Calculated properties

Compound & Space group & System & Functional & Result & experiment \\
\hline
cubic Ca3CdN & Pm-3m & - & r2SCAN & magnetization M 0.00 μ_B/atom & - \\
IrIn3 & Pnma & - & r2SCAN & magnetization M 0.00 μ_B/atom & - \\
orthorhombic TiMoS5 & Pmn21 & temperature: 300 & r²SCAN+rVV10 & largest principal value of the r2SCAN BTE lattice thermal conductivity tensor at 300 K 15.54 W m⁻¹ K⁻¹; average LTC at 300 K excluding isotope scattering, from r2SCAN Boltzmann transport calculations 10.81 W m⁻¹ K⁻¹; 4-phonon to total scattering rate ratio for heat-carrying modes (phonon BTE, r2SCAN, 300 K) 19 %; cutoff MFP giving half of the total lattice thermal conductivity at 300 K by the BTE with the r2SCAN meta-GGA 37.8 nm & - \\
cubic RbTlBr2 & Fm-3m & - & r²SCAN+rVV10 & ρ 5.80 g/cm3; formation energy ΔE_cp relative to the most competing phases 4 meV/atom; cohesive energy 3.00 eV per atom & - \\
LuAgMgCl6 & P312 & - & r²SCAN+rVV10 & maximum eigenvalue of the hole effective-mass tensor 2.96 m0; density of states effective mass of holes m_dh 8.86 m0; energy separation between the highest and second-highest valence bands at the VBM k-point 0.00 eV; minimum splitting between the top two valence bands near the VBM 0.00 eV & - \\
tetragonal BaAuO2 & P4/mmm & - & r²SCAN+rVV10, from the optical spectrum & Drude plasma frequency 4.85 eV & - \\
orthorhombic WO2Cl2 & Pmc21 & - & r²SCAN+D4 & ρ 4.01 g/cm3; formation energy ΔE_cp relative to the most competing phases -9 meV/atom & WO2Cl2 (phase not stated): density 4.67 g/cm³ \\
tetragonal TlBaI3 & P4/nmm & - & r²SCAN+rVV10 & minimum optical vibrational frequency 24 cm-1; maximum vibrational wavenumber 116 cm-1 & - \\
rhombohedral NaBa2Pt & R-3m & - & PBEsol & e-ph-limited resistivity at 300 K, minimised over current direction 35.72 μΩ cm; maximum-to-minimum directional resistivity ratio 1.18; resistivity due to phonon scattering at 77 K, calculated with Ziman's formula 9.49 μΩ cm; temperature coefficient of resistivity (TCR) due to electron-phonon scattering at 300 K 0.34 % per K; electron momentum relaxation time at 300 K (Drude model) 12.9 fs; ħω_p (PBEsol) 3.09 eV & - \\
monoclinic Li2Ti6O13 & C2/m & - & HSE06 & magnetization M 0.00 μ_B/atom & - \\
trigonal K3PtH6 & P-3m1 & - & r2SCAN & volume 21.0 Å³/atom & - \\
trigonal Rb2PdC2 & P-3m1 & - & r²SCAN+rVV10 & enthalpy of formation -0.02 eV per atom & - \\